First-principles data

Within RPBE on rescaled rev-vdW-DF2 geometries, gallium incorporated at one aluminum lattice site in the surface plane of Al-terminated gamma-phase TiAl(110) (orientation given in four-atom-cell notation) (remark: the same calculation in rev-vdW-DF2 missed its lab check on pure metals) is found to have a substitutional impurity formation energy (μ_Ga set by gaseous GaH₃ minus 3/2 H₂, μ_Al by bulk solid Al) of -1.44 eV and an energy of the impurity at this site relative to the same kind of site 5.5 Å deep (negative means more stable here) of -0.19 eV. Cl in place of one Al atom in the top plane of the Al/Rh-terminated RhAl(110) surface (Cl relaxes off the site) was studied in rev-vdW-DF2 (remark: this method missed its lab check on pure metals), where its reaction energy for substituting Cl for Al, consuming HCl(g) and yielding ½ H₂(g) and Al(s) equals 1.45 eV and its energy of the impurity at this site relative to the same kind of site 4.3 Å deep (negative means more stable here) equals -4.40 eV.